First-principles data

Ca2RhCu (P21/m); r2SCAN; mean Bader charge (Ca) 1.30 e; mean Bader charge (Rh) -1.70 e; mean Bader charge (Cu) -0.90 e
Tl2ZrI5Cl (I4mm); r2SCAN+rVV10; mean Bader charge (Tl) 0.71 e; mean Bader charge (Zr) 2.12 e; mean Bader charge (I) -0.57 e; mean Bader charge (Cl) -0.68 e